Simulation summary

| compound | symmetry | system | experiment | method | remark | result |
|---|---|---|---|---|---|---|
| triclinic C<sub>6</sub>H<sub>10</sub>N<sub>4</sub>O | P-1 | under an applied pressure of 1 GPa | - | DD-RSH-CAM | - | theoretical minimum direct energy gap 7.242 eV |
| C6H7FO3 | P1 | at 4 GPa | - | r2SCAN+D3(BJ) | - | electron band mass 1.90 m₀ |
| trigonal InCo<sub>3</sub>Mn<sub>2</sub> | P-3m1 | - | - | MACE-MPA-0 (machine-learned potential) | without LO-TO splitting | ω<sub>max</sub>(Γ) 242 cm^-1 |
| orthorhombic FeNi<sub>3</sub> | Pmmn | biaxial ε<sub>∥</sub> = -1%, (001) plane | unstrained FeNi3 (Cu3Au type, Pm-3m): saturation moment per atom 1.2 μB (ordered, approximate) | r2SCAN | - | magnetic moment 1.26 Bohr magnetons per atom |
| NbSe<sub>2</sub>Cl<sub>2</sub> | - | 2D slab, uniaxial strain of +2% in the sheet plane, transverse to the shortest primitive vector | - | HSE06 | - | theoretical band-gap energy 2.10 eV |
| W2V2S5Te3 | Pm | - | - | r2SCAN+D3(BJ) | - | E<sub>f</sub> -0.69 eV/atom |
| SrPbBi2 | P4/mmm | - | - | r2SCAN | - | E<sub>f</sub> -0.49 eV/atom |
| HoKSe2 | R-3m | on the lattice of HoTlSe2 | - | AM05+U | doubtful: the run may have ended in a false, metastable or unconverged electronic or spin state | highest spin magnetic moment among all atomic sites 3.660 Bohr magnetons |
| tetragonal RhCo<sub>4</sub>Ir<sub>3</sub> | P4mm | under an applied pressure of 6 GPa | - | optB88-vdW | - | density of states within about 0.2 eV of the Fermi energy 1.355 states/eV per atom; spin polarisation near the Fermi level -17.71 %; highest spin magnetic moment among all atomic sites 1.623 Bohr magnetons |
| orthorhombic MgCaSr<sub>2</sub>Cl<sub>8</sub> | Cmmm | biaxial ε<sub>∥</sub> = +2%, (100) plane | - | MN12-SX | - | theoretical band-gap energy 5.74 eV |
| orthorhombic Ag<sub>2</sub>BaSiSe<sub>2</sub>Te<sub>2</sub> | Fmm2 | - | - | r2SCAN | - | cell volume per atom 29.3 Å³/atom |
| tetragonal AlIrNbLi | P-42m | biaxial ε<sub>∥</sub> = +1.6%, (100) plane | - | r2SCAN | - | theoretical band-gap energy 0.00 eV |
| tetragonal IrMn<sub>4</sub>Ta<sub>5</sub> | P4/mmm | - | - | r2SCAN | - | arithmetic mean of the Voigt and Reuss shear moduli 98.35 GPa; modulus of elasticity (Hill average) 261.9 GPa; elastic stiffness c11 421.1 GPa; elastic stiffness c12 128.9 GPa; elastic stiffness c13 218.4 GPa; elastic stiffness c33 356.3 GPa |
| tetragonal CuAu<sub>3</sub>Sc<sub>4</sub> | P4/mmm | biaxial ε<sub>∥</sub> = -0.75%, (001) plane | - | mBEEF | - | density of states within about 0.2 eV of the Fermi energy 0.605 states/eV per atom |
| monoclinic FeSbO<sub>4</sub> (iron antimonate) | C2 | - | - | PBEsol+DMFT | - | long-time d-shell moment in the paramagnet (maximum over sites) 4.631 Bohr magnetons; maximum short-time (τ = 0) d-shell moment 4.667 Bohr magnetons |
| tetragonal ZnIr<sub>2</sub>Fe | P4/mmm | - | - | PBEsol | not the ground state | elastic stiffness c12 107.3 GPa; elastic stiffness c13 202.5 GPa; elastic stiffness c33 329.4 GPa; elastic stiffness c44 121.6 GPa; highest spin magnetic moment among all atomic sites 1.600 Bohr magnetons; ν (Hill average) 0.306 |